SevenNet-0 (machine-learned potential) predicts that rhombohedral ordered Cs$_{0.25}$K$_{0.75}$HS [#160] has a shear modulus (Hill average) of 3.58 GPa, a Young's modulus (Hill average) of 9.54 GPa, an elastic constant C11 of 18.12 GPa, an elastic constant C12 of 12.95 GPa, an elastic constant C13 of 6.47 GPa and an elastic constant C33 of 8.67 GPa. HSE06 hybrid DFT predicts that WRuCu2 [Ama2] (remark: doubtful: it includes the strain energy of another functional's geometry) has a formation energy of 0.29 eV/atom.